DFT results

1. CH3C(CH)N adsorbed on Al/Ni-terminated NiAl(110): rev-vdW-DF2 C–N bond length in the adsorbate 1.38 angstrom
2. amorphous InGaZnO_x (In/Ga/Zn molar ratio 1/2/1), O atom (bonded to 1 In, 1 Ga and 2 Zn; 2.23 Å from the defect) at an O vacancy holding two H (charge 0; as two H on metals; the missing O was bonded to 1 Ga and 3 Zn; nearest metals Zn at 1.7 Å, Zn at 1.9 Å, Zn at 1.9 Å, Ga at 2.4 Å and In at 3.5 Å): HSE06 on r2SCAN geometries (remark: such values missed their lab check; a learned potential made the glass; includes a lasting rearrangement of the glass) C_Q(¹⁷O) 3.87 MHz
3. bare RuAl (110) substrate, C atom (in CH3; bonded to 3 H, and to 2 Ru of the surface) of reacted AlMe2(OiPr) (split into C4H10AlO (on Al and Ru) and CH3 (on Ru)), coverage 1.00 per nm²: r2SCAN ΔSCF on r2SCAN+rVV10 geometries (remark: not checked against measurements; other products may be lower) binding-energy shift of the C 1s photoelectron peak, vacuum-referenced by adding the adsorbate-free surface's work function, relative to C attached to 3 H and one Al in gas-phase Me2AlOiPr -0.89 eV, initial-state part of the C 1s shift (relative to C bonded to 3 H and Al in gaseous AlMe2(OiPr), after adding the adsorbate-free surface's work function) 2.30 eV, final-state (screening) part of the C 1s shift (relative to C bonded to 3 H and Al in gaseous AlMe2(OiPr), after adding the adsorbate-free surface's work function) -3.19 eV
4. Cu(110) surface carrying 16.7 adsorbed hydrogen atoms per nm², with no termination before adsorption, reaction 1/2 H2(g) → H(surface), 0.72 nm² cell: rev-vdW-DF2//r2SCAN+rVV10 (remark: r2SCAN+rVV10 missed its lab check; a rebuilt layer, which a real surface needn't reach) ΔE_r averaged over coverage from 0 to this value -0.08 eV, average reaction energy from 11.2 per nm² to this coverage 0.10 eV
5. bare TiN (100) substrate, F atom (bonded to C) of intact adsorbed CF3COOH, coverage 0.86 per nm²: r2SCAN on r2SCAN+rVV10 geometries (remark: at best metastable, as a reacted form is lower; the hole is probably overscreened in this small cell) net Bader charge of the core-ionized fluorine atom, core-hole charge included 0.00 e, increase in the adsorbate's Bader electron population with the core hole (an overestimate of the charge transfer) 0.57
6. bare W(110) slab, reaction MoCl5 → MoCl4* + Cl* at a full inhibitor layer of 1-hexene (bound by BuCHCH2 → C6H11* + ½ H2; 3.4 per nm²), 1.48 nm² cell, gas at 10 Pa: transition-state theory on r2SCAN+rVV10 (remark: not checked against measurements; from a constrained structure, not a true saddle; other bonds change too; the adsorbed precursor is ionized, so this holds only at about one per cell; the inhibitors move aside, over an unknown barrier; the rate leaves out the wait in a deeper state, so may be far too fast; the top may be a constrained point on the way into the layer; with estimated vibrations) log10 of the net rate per site in s⁻¹ at 250 °C, ignoring competing reactions 4.1, log10 of the net rate per site in s⁻¹ at 400 °C, ignoring competing reactions 4.1, log10 of the net rate per site in s⁻¹ at 550 °C, ignoring competing reactions 4.0
7. amorphous InGaZnO_x (In/Ga/Zn molar ratio 4/2/3), O atom (bonded to 1 Ga and 2 Zn; 3.83 Å from the defect) at interstitial H (charge +1; as a hydroxyl; nearest metals In at 2.6 Å, In at 2.7 Å, Zn at 2.9 Å, In at 3.2 Å and In at 3.3 Å): r2SCAN (remark: such values missed their lab check; a learned potential made the glass; the sign means little, as η is near 1) C_Q(¹⁷O) -3.10 MHz, EFG tensor asymmetry 0.99
8. hydrogenated amorphous silicon nitride (SiN:H) with 20% H (modelled as Si44N62H26), one NH3 molecule, at one cell's lowest site, centred 2.23 Å from the nearest atom of the undisturbed glass, closest contact N to H 2.13 Å: PBE0-D3(BJ) on r2SCAN+rVV10 geometries (remark: not checked against measurements; the glass is a bond-switching model; for the intact gas, which may also react with the glass) dissolution energy (referenced to the free gas, negative if favorable) -0.83 eV
9. fcc iridium, Pt(Ir): RPBE (remark: the same calculation in PBEsol missed its lab check) defect relaxation volume 1.2 Å³, slope of the defect formation energy versus biaxial strain in the (111) plane (tensile positive) -36 meV/%, strain coefficient of the formation energy for uniaxial stress along [100], tension positive -11 meV/%
10. amorphous InGaZnO_x (In/Ga/Zn molar ratio 1/3/6), Ga atom (bonded to 4 O; 3.58 Å from the defect) at interstitial H (charge -1; as a hydroxyl; nearest metals Zn at 2.5 Å, Ga at 2.5 Å, In at 2.6 Å, Zn at 2.6 Å and Zn at 2.9 Å): LAK on r2SCAN geometries (remark: such values missed their lab check; a learned potential made the glass; metals trap two of the electrons, and in HSE06 such forms are almost never as stable as charge +1; includes a lasting rearrangement of the glass) ⁷¹Ga quadrupole coupling constant (C_Q) -11.5 MHz
11. the reaction Al(CH3)F* → AlF* + CH3* on Al-terminated Al3Ta(110): harmonic transition-state theory on optB88-vdW//rev-vdW-DF2 (remark: the same calculation in rev-vdW-DF2 missed its lab check on barriers; the saddle has no imaginary mode on a rigid slab) log10 of the forward rate constant in s⁻¹ at 200 °C 3.7, log10 of the forward rate constant in s⁻¹ at 300 °C 5.3, log10 of the forward rate constant in s⁻¹ at 400 °C 6.5, 300 °C reverse rate constant per site at unit coverages, log10(k/s⁻¹) 11.4
12. gas-phase dissociative ionization e⁻ + B(OEt) → B + OEt⁺ (rearranged) + 2 e⁻: CCSD(T)//ωB97X-D3(BJ) (remark: not checked against measurements) 0 K thermochemical threshold energy 12.51 eV
13. HI on fluorinated monoclinic HfO₂(1̄11) with 18.3 F/nm², coverage 0.76 per nm², intact: r2SCAN+rVV10 (remark: the surface is metastable, as it has a lower form; a bond of the surface opens) net Bader charge of the adsorbate 0.10 e, adsorbate-induced shift of the vacuum level -0.20 eV
14. O₂ on an unpassivated Ge(100) wafer surface, p(2×2) with buckled dimers, coverage 0.78 per nm², intact: r2SCAN+rVV10 (remark: this method missed its lab check; at best metastable, as a reacted form is lower in r2SCAN+rVV10) E_ads (negative for stable adsorption) -1.68 eV
15. wurtzite gallium nitride (P6₃mc), V(N)-Zn(Ga) associate, charge +2, atom: N with 3 Ga at 1.90 to 1.94 Å and 1 Zn at 1.94 Å, 1.9 Å from the defect: r2SCAN ΔSCF (remark: such values missed their lab check) N 1s core-level binding energy shift from the defect-free crystal 0.41 eV, initial-state contribution to the N 1s core-level shift relative to the perfect crystal 0.45 eV, core-hole screening component of the nitrogen 1s XPS chemical shift vs. the defect-free crystal -0.04 eV
16. hydroxylated anatase TiO2(001), with 4.7 terminal OH per nm², reaction O-H* + SiCl4 → O-SiCl3* + HCl (first ligand exchange), 1.28 nm² cell: HSE06-D3(BJ)//r2SCAN+rVV10 (remark: r2SCAN+rVV10 missed its lab check on barriers; a lower path may exist; a more strongly bound state lies off this path; the saddle covers only part of the step) ΔE‡ (from the adsorbed state) 0.79 eV, overall energy barrier including desorption (largest rise from any state to a later one) 0.79 eV
17. W on Ga's site with added H near the interface of amorphous SiO2 on amorphous InGaZnO4, 6.1 Å into the amorphous InGaZnO4 from interface 1: r2SCAN (remark: one site in one model; includes a wider rearrangement of the stack; an unsure charge correction; the passivant doesn't stay bonded at the defect; not checked against measurements) energy gain on capture of a free H atom (positive if bound) without change of the charge state +3 2.67 eV, dissociation energy for release of a free H atom, E_F = E_VBM of a-InGaZnO₄ 4.30 eV, energy released on binding a free H atom, with the Fermi level at mid-gap of amorphous InGaZnO₄ 3.54 eV, energy required to remove the H atom to a free atom, with the Fermi level at the CBM of amorphous InGaZnO₄ 2.79 eV
18. SiO2 on Si3N4 (model 2), N dangling bond (backed by two Si) (charge 0; spin moment 1 μB; 5.1 Å into the amorphous Si3N4 from the interface; nearest its centre are N at 0.0 Å, Si at 1.7 Å and Si at 1.7 Å) in a stack: PBEsol on HSE06 geometries (remark: atoms' shifts narrowly missed their lab check; one small model of the interface) initial-state ΔBE(N 1s) due to the defect (avg. of 2 atoms, lower ΔBE of 2 site types 2.8 Å from defect center) -0.09 eV, initial-state N 1s BE shift due to the defect for the atom with the higher of 2 distinct values 2.8 Å from its center 0.01 eV, defect-induced N 1s BE shift in the initial-state approximation (one atom, 2.9 Å from the defect center) 0.14 eV, defect-induced Si 2p BE shift in the initial-state approximation (one atom, 3.2 Å from the defect center) -0.08 eV, defect-induced Si 2p BE shift in the initial-state approximation (one atom, 3.3 Å from the defect center) 0.18 eV, defect-induced Si 2p core-level binding energy shift (initial-state approximation, single atom at 3.7 Å from the defect centre, lower-valued of 2 groups there) -0.06 eV
19. pair of neutral Sr and Rh atoms in vacuum, lowest electronic state found, classical scattering by the repulsive part of the potential, by centre-of-mass energy: scalar-relativistic r2SCAN (remark: not checked against measurements) elastic momentum-transfer cross section Q_m at 100 eV 4.53 Å², elastic momentum-transfer cross section Q_m at 300 eV 3.00 Å², elastic momentum-transfer cross section Q_m at 1000 eV 1.72 Å², elastic momentum-transfer cross section Q_m at 3000 eV 0.900 Å²
20. gas-phase dissociative ionization e⁻ + GaMe2(OH2) → GaMe(OH2)⁺ + CH3 + 2 e⁻: r2SCAN-D4//ωB97X-D3(BJ) (remark: not checked against measurements) 0 K thermochemical threshold energy 8.34 eV
21. outward diffusion of C at the Ru(10-10) surface, 1.4 C atoms/nm², from its most stable site 2.15 to 4.3 Å deep to that up to 2.15 Å deep: BEEF-vdW + harmonic transition-state theory on rescaled rev-vdW-DF2 geometries and vibrations common logarithm of the first-order rate constant (s⁻¹) at 200 °C -3.1, common logarithm of the first-order rate constant (s⁻¹) at 300 °C -0.3, common logarithm of the first-order rate constant (s⁻¹) at 400 °C 1.7
22. Y-doped wurtzite Al₀.₇₅Sc₀.₂₅N with Y on 16.7% of cation sites, (0001) film at +3% biaxial strain, one quasi-random Al28Sc12Y8N48 cell: LDA (remark: not checked against measurements) static dielectric constant in the c-plane, strain-clamped 11.24, static dielectric constant parallel to c at constant strain, ε_∥^S 19.71
23. unimolecular gas-phase decomposition of RhH(CO)₃ to RhH(CO)₂ + CO: CCSD(T)//ωB97X-D3(BJ) (remark: not checked against measurements) dissociation energy at 0 K 1.45 eV
24. Al(CH3CH(CH2)CH3)3F adsorbed on Al-terminated γ-TiAl(110): RPBE//rev-vdW-DF2 (remark: the same calculation in rev-vdW-DF2 missed its lab check) formation energy relative to Al(s), CH₄(g), HF(g) and H₂(g) 8.19 eV
25. reaction SiHI* → SiI* + H* on Si-terminated ZrSi2(021) (axes c < a < b): optB88-vdW//rev-vdW-DF2 (remark: not checked against measurements) surface reaction energy ΔE, each adsorbate in its own cell -0.54 eV
26. pristine C54 TiSi₂(001), C atom (bonded to 3 H and N; one of 3 alike) of intact adsorbed NMe3, coverage 0.64 per nm²: r2SCAN+rVV10 (remark: the thin slab distorts; the surface is metastable, as it has a lower form) minimum bond distance r_min(C–H) 1.09 angstrom, C-H bond length (max) 1.10 angstrom, length of the C–N bond 1.48 angstrom, z coordinate relative to the highest non-hydrogen atom of the slab without adsorbate 3.1 angstrom
27. Sr-doped tetragonal (P42/nmc) Hf₀.₅Zr₀.₅O₂ with Sr on 3.12% of cation sites and compensating vacancies on 1.56% of O sites, clamped to the polar phase's (111) plane at -3% biaxial strain, in its own lowest orientation, one quasi-random Zr16Hf15SrO63 cell: PBEsol (remark: the same calculation in r2SCAN+rVV10 missed its lab check; the tetragonal cell is distorted, and is tetragonal only on average) ⟨ε^S⟩, static relative permittivity 23.5, static κ normal to the film at fixed strain, fourfold axis about 55° off the film normal 21.3, smallest principal component of the clamped static dielectric tensor 18.3, intermediate principal static dielectric constant at constant strain 24.5, largest principal static dielectric constant at fixed strain 27.5
28. EtCOOH adsorbed on α-cristobalite SiO2(101) with 2.4 OSiMe3 and 2.4 OH per nm², coverage 0.61 per nm², intact: HSE06-D3//r2SCAN+rVV10 (remark: not checked against measurements; distant slab atoms move, so it may depend on the cell's size; one of several forms of this termination; at best metastable, as a reacted form is lower in r2SCAN+rVV10) E_ads (negative for stable adsorption) -0.84 eV
29. Hf on the Al site at the 180° domain boundary on the (213̄0) plane in wurtzite AlN, an IDB* with a kink every 2½ cells, whose step moves those kinks, charge +1, one defect per 123 Å² of wall: r2SCAN on r2SCAN+rVV10 geometries (remark: not checked against measurements; uncorrected for its images' field, which can attract the wall) domain-wall step barrier through the defect, easier direction 1.064 eV, energy barrier for the domain wall to step through the defect in the harder direction 1.071 eV, overall barrier to wall passage through the defect, lower-barrier direction 1.551 eV, overall barrier to wall passage through the defect, higher-barrier direction 1.551 eV
30. interstitial Mo in organosilicate glass (SiCOH) with a methyl-to-Si ratio of 1, charge 0, mean over cells' lowest sites: r2SCAN+rVV10 on r2SCAN geometries (remark: not checked against measurements; the glass is a bond-switching model) E_sol (ref. bulk Mo) 4.65 eV, incorporation energy relative to an isolated Mo atom -1.33 eV
31. N on O's site in amorphous In-Ga-Zn oxide (In:Ga:Zn = 3:2:1), at an O site originally bonded to Ga at 1.82 Å, Zn at 1.88 Å, In at 2.14 Å: r2SCAN (remark: a learned potential made the glass; not checked against measurements, and a related check on crystals missed; one site in one model) ΔE for filling V_O with ½N₂ (q = 0 → -1, E_F = E_CBM, negative if favorable) 0.77 eV, ΔE for filling V_O with ½N₂ (q = +2 → -1, E_F = E_CBM, negative if favorable) 1.18 eV
32. beta-silicon nitride (P6₃/m), Ga(Si), charge 0, spin 1/2, about Cs symmetry: PBEsol on HSE06 geometries spin population summed over all Ga atoms 0.00 electrons, spin population summed over all N atoms 0.99 electrons, spin population summed over all Si atoms 0.01 electrons